[r2SCAN] ScGa(BO3)2 (R-3, rhombohedral): ρ_calc = 4.15 g/cm³, energy above the convex hull of competing phases = -1 meV atom⁻¹, cohesion energy = 6.41 eV atom⁻¹
[r2SCAN+rVV10] Ag2BeGeSe4 (I-42m, tetragonal): ρ_calc = 5.61 g/cm³, energy above the convex hull of competing phases = 69 meV atom⁻¹, cohesion energy = 3.48 eV atom⁻¹
[r2SCAN] Rh2Sn (Pnma): ρ_calc = 11.40 g/cm³, energy above the convex hull of competing phases = -12 meV atom⁻¹, cohesion energy = 5.05 eV atom⁻¹, D(E_F) = 0.55 per eV per atom
[r2SCAN+rVV10] Mg2TeO5 (Cmcm, orthorhombic): ρ_calc = 4.40 g/cm³, energy above the convex hull of competing phases = 56 meV atom⁻¹, cohesion energy = 4.68 eV atom⁻¹
[r2SCAN+rVV10] SrPb3S4 (Pm-3m, cubic): ρ_calc = 6.57 g/cm³, cohesion energy = 4.08 eV atom⁻¹
[r2SCAN] Mg3TiO2(BO3)2 (Pmc2_1, orthorhombic): ρ_calc = 3.33 g/cm³, energy above the convex hull of competing phases = 10 meV atom⁻¹, cohesion energy = 6.19 eV atom⁻¹ [experiment: Mg3TiO2(BO3)2 (warwickite, Pnma): density 3.35 g/cm³]
[r2SCAN+rVV10] Ca2Ag5Zn5 (Pmmm, orthorhombic): ρ_calc = 7.09 g/cm³, energy above the convex hull of competing phases = 5 meV atom⁻¹, cohesion energy = 2.60 eV atom⁻¹, D(E_F) = 0.42 per eV per atom
[r2SCAN] Ca2ZrO4 (Pbca, orthorhombic): ρ_calc = 4.02 g/cm³, energy above the convex hull of competing phases = 43 meV atom⁻¹, cohesion energy = 6.47 eV atom⁻¹
[r2SCAN] PtCuAl4 (P4/mmm, tetragonal): ρ_calc = 6.15 g/cm³, energy above the convex hull of competing phases = 4 meV atom⁻¹, cohesion energy = 4.58 eV atom⁻¹, D(E_F) = 0.35 per eV per atom
[r2SCAN] Pt3Sn2 (Cmcm, orthorhombic): ρ_calc = 14.46 g/cm³, cohesion energy = 5.21 eV atom⁻¹, D(E_F) = 0.35 per eV per atom
[r2SCAN] NbNi2 (Fd-3m, cubic): ρ_calc = 9.10 g/cm³, cohesion energy = 5.44 eV atom⁻¹, D(E_F) = 0.632 per eV per atom
[r2SCAN+rVV10] Sc2MoO6 (P321, trigonal): ρ_calc = 4.51 g/cm³, energy above the convex hull of competing phases = 6 meV atom⁻¹, cohesion energy = 6.61 eV atom⁻¹
[r2SCAN+U] BaCa2V2O8 (P-3, trigonal): ρ_calc = 2.98 g/cm³, energy above the convex hull of competing phases = 102 meV atom⁻¹
[r2SCAN+rVV10] Mg4ZnSe5 (Cmc21): ρ_calc = 3.66 g/cm³, energy above the convex hull of competing phases = 23 meV atom⁻¹, cohesion energy = 3.57 eV atom⁻¹
[r2SCAN+rVV10] In32BP31 (P-43m, cubic): ρ_calc = 4.77 g/cm³, energy above the convex hull of competing phases = 51 meV atom⁻¹, cohesion energy = 3.43 eV atom⁻¹, D(E_F) = 0.23 per eV per atom
[r2SCAN] Ti8V15O52(AsO4) (R3, rhombohedral): ρ_calc = 2.86 g/cm³, energy above the convex hull of competing phases = 1 meV atom⁻¹, cohesion energy = 6.06 eV atom⁻¹
[r2SCAN+rVV10] BaSrYWO6 (P-1): ρ_calc = 6.90 g/cm³, energy above the convex hull of competing phases = 55 meV atom⁻¹, cohesion energy = 6.56 eV atom⁻¹
[r2SCAN+rVV10] HfNiBi (F-43m, cubic): ρ_calc = 12.51 g/cm³, energy above the convex hull of competing phases = 142 meV atom⁻¹, cohesion energy = 4.97 eV atom⁻¹, D(E_F) = 0.55 per eV per atom
[rev-vdW-DF2] ScAsTe4 (Pmn21), no spin: ρ_calc = 5.61 g/cm³, D(E_F) = 0.073 per eV per atom
[r2SCAN] Li7W5O16 (Cm, monoclinic): ρ_calc = 7.16 g/cm³, energy above the convex hull of competing phases = 65 meV atom⁻¹, cohesion energy = 5.72 eV atom⁻¹, D(E_F) = 0.02 per eV per atom
[r2SCAN] YFeGa (Imma, orthorhombic): ρ_calc = 6.55 g/cm³, energy above the convex hull of competing phases = 175 meV atom⁻¹, cohesion energy = 4.21 eV atom⁻¹, D(E_F) = 0.58 per eV per atom
[r2SCAN] GdTiGe (I4/mmm): ρ_calc = 7.15 g/cm³, energy above the convex hull of competing phases = -71 meV atom⁻¹, cohesion energy = 4.99 eV atom⁻¹, D(E_F) = 0.32 per eV per atom
[r2SCAN+rVV10] Mg2CdTeSe2 (Cmc21): ρ_calc = 4.29 g/cm³, energy above the convex hull of competing phases = 56 meV atom⁻¹, cohesion energy = 3.23 eV atom⁻¹
[r2SCAN+rVV10] LiSc3O4 (Pm-3m, cubic): ρ_calc = 4.15 g/cm³, energy above the convex hull of competing phases = 5 meV atom⁻¹, cohesion energy = 6.48 eV atom⁻¹, D(E_F) = 0.20 per eV per atom